| Compound | Case | Method | Remark | E_ads of the molecule (negative = bound) [eV] |
|---|---|---|---|---|
| amorphous SiO2 with 4.1 OH per nm² | methoxo(methyl)bis(methylcyclopentadienyl)hafnium adsorbed on a full inhibitor layer of bis(dimethylamino)dimethylsilane (bound by SiMe2(NMe2)2 + H* → SiC4H12N* + C2H7N; 2.1 per nm²), less one molecule per cell,, 1.45 nm² cell | ωB97M-V//r²SCAN+rVV10 | not checked against measurements; one patch of a glass that a learned potential made; the reference layer relaxed to a lower form; the slab has a lower form | -1.05 |